First-principles data

Q: What does r2SCAN give for the Hᵢ–Cl(S) pair in tungstenite (WS₂) (P6₃/mmc, hexagonal) (2H polytype, at the measured lattice, charge 0, Cs symmetry, local vibrational mode: the 2nd highest of 6, a bend or wag of H across its bonds to W and Cl)?
A: The H→D isotope shift of the defect's harmonic vibrational frequency is -216.8 1/cm and the harmonic H/D frequency ratio with the defect's H replaced by D is 1.381.